Computed values

At the r²SCAN+rVV10+SOC level, the point defect Ag_Au⁰ (site 3 of 3) in AgAu4Ge3La2 (P-4m2) (30-site supercell) shows an electronic DOS in a window of about ±0.4 eV centered on the Fermi energy of 0.406 states/eV per atom.